Simulation summary

Calculations on a (210)-oriented cubic Al1 N1 Y3 surface in Pm$\bar{3}$m with r2SCAN yield an E$_{vac}$ − E$_{F}$ of 3.2 eV.

With r2SCAN, we obtain for orthorhombic Ga1 Gd1 Ni2 in Pmma (remark: the magnetic order is undecided) a largest atomic magnetic moment of 7.04 Bohr magnetons, a μ_0M_s of 0.00 T, a Fermi-level spin polarization magnitude of 0.00 % and an energy advantage of parallel spin alignment over the best alternative arrangement of -1 meV per magnetic atom.